| compound | theory | remark | binding energy (positive if they attract) (between neutral defects) [eV] |
|---|---|---|---|
| free-standing 2H-MoS2 monolayer with Se replacing one S atom and a neighbouring S atom missing from the same plane | r2SCAN+rVV10 | not checked against measurements | 0.01 |
| adjacent substitutional niobium (on the tungsten site) and fluorine (on the sulfur site) in free-standing monolayer 2H-WS2 | rev-vdW-DF2 | not checked against measurements | 1.79 |